| crystal | space group | case | theory | remark | result |
|---|---|---|---|---|---|
| Sc2ZrIn | I4/mmm | - | GGA-PBEsol | - | ΔH_f -0.26 eV atom⁻¹ |
| NbV2Ga2(001) slab | C2/m | d_slab = 14.5 Å | r²SCAN-L | doubtful: the cells may be in different spin or electronic states, so their differences needn't come from the stated change | mean density of states in a window of roughly ±0.2 eV centred on E_F 0.872 states/eV per atom |
| Mn3Fe6CoPt2 | Pmm2 | neutral Mn vacancy (site 1 of 3), 48-atom cell | GGA-PBEsol | doubtful | mean density of states in a window of roughly ±0.4 eV centred on E_F 1.050 states/eV per atom; spin polarization near E_F -11.08 %; total spin moment per cell 41.05 μ_B; largest on-site spin moment 2.831 μ_B |
| Mg6In8Ga | R-3 | - | GGA-PBEsol | - | elastic stiffness constant C33 60.82 GPa; elastic stiffness constant C44 12.57 GPa; ν_VRH 0.393; longitudinal sound velocity v_l (polycrystalline) 3.231 km/s; polycrystalline shear wave velocity 1.357 km/s; θ_D from the mean sound velocity 159.5 K |
| PdAg3(100) slab | Pmmn | d_slab = 9.3 Å | PET-OMat-S (machine-learned potential) | - | surface energy 0.83 J m-2 |
| LaScSe2 | R-3m | (11-20) surface, 4.0 Å film | r²SCAN | - | vacuum work function 2.67 eV |
| Ga3Bi | P4mm | - | SG4 | doubtful | mean density of states in a window of roughly ±0.4 eV centred on E_F 0.481 states/eV per atom |
| fluorite-type PtSn2 | Fm-3m | Lu_Sn center, substituted fraction x = 1/16 | LDA | - | mean density of states in a window of roughly ±0.4 eV centred on E_F 0.372 states/eV per atom |